GGA-PBEsol predicts that O_N in Al1 B1 N2 [P4̄m2] (with 12.5% oxygen and -1% equibiaxial strain parallel to (001) in the ordered crystal's frame) has a lattice parameter a of 2.769 Å, a c-axis lattice parameter of 4.185 Å, a mean dopant-site bond length (CN = 4) of 1.911 Å and a change in average atomic volume of 0.515 %.
MS2 gives a sheet of Al4TeSeS2 (remark: doubtful) an EA of 3.8 eV.